First-principles data

## tetragonal TaSiTe (P4/nmm, #129), 2D form, 1-layer slab
HSE06+D3(BJ) results
work function: 4.24 eV

## orthorhombic Pb3CdS4(100) surface (Imm2, #44), thickness t = 10.1 Å
DFT-r2SCAN results
surface energy: 0.50 J/m²

## monoclinic InAl3P3As (C2, #5), neutral Al vacancy (VAl) (next to 1 As and 3 P), simulation box of 48 atoms
DFT-r2SCAN results
mean outward shift of the defect site's first shell of neighbours: -0.486 Å
largest shift of a host atom: 1.952 Å

## tetragonal HfTaGe(100) surface (I4/mmm, #139), thickness t = 7.7 Å
DFT-PBEsol results
work function: 4.29 eV

## rhombohedral Al7P4Sb3 (R3, #146)
DFT-r2SCAN results
formation energy: -0.49 eV per atom

## L12 YbIn3(111) surface, thickness t = 5.3 Å
SevenNet-0 (machine-learned potential) results
surface energy: 0.45 J/m²

## monoclinic CoMn2S4 (C2/m, #12)
PET-OMat-S (machine-learned potential) results
remark: not the ground state
shear modulus (Hill average): 60.95 GPa
Young's modulus (Hill average): 149.8 GPa
highest zone-centre vibration of the computed cell: 373.6 cm⁻¹
Poisson's ratio (Hill average): 0.229
longitudinal speed of sound in a polycrystal: 5.874 km/s
transverse speed of sound in a polycrystal: 3.484 km/s

## triclinic K2B4BiPO12 (P-1, #2)
DFT-r2SCAN results
formation energy: -2.14 eV per atom

## Rb2LiCrI6, slab cut parallel to the (10-10) plane, ≈14-Å-thick layer, indices in the ordered crystal's lattice basis
SOGGA results
magnetic moment: 0.30 μB per atom

## cubic BaCuAs (P213, #198)
DFT-r2SCAN results
hole mass (harmonic mean over directions): 0.857 m_e

## hexagonal Mg4IrPtSi2(11-20) surface (P-6m2, #187), thickness t = 4.2 Å
rMS-RPBEl results
work function: 3.86 eV

## tetragonal BaMg2Sb2 (I4/mmm, #139), neutral Sb vacancy (VSb), simulation box of 45 atoms
TASK results
remark: doubtful: the moment doesn't fit the electron count, so bands are partly filled on this k-mesh
net spin moment of the cell: 0.745 μB
largest spin moment on one atom: 0.009 μB

## trigonal Zr12O3N (P312, #149)
DFT-r2SCAN results
formation energy: -1.41 eV per atom

## hexagonal Sr6PtBi2 (P-62m, #189), neutral Pt-on-Bi antisite defect (PtBi), simulation box of 27 atoms
r2SCAN+SOC results
density of states within about 0.4 eV of the Fermi level: 0.553 states/eV per atom

## CrNi5 (P4/mmm)
DFT-PBEsol results
transverse speed of sound in a polycrystal: 3.471 km/s
elastic Debye temperature: 528.0 K

## θ-alumina(100) surface (C2/m, #12), thickness t = 5.7 Å
DFT (LDA) results
electron affinity: 2.92 eV
experimental value: Al2O3 (phase not stated): electron affinity 1.35 eV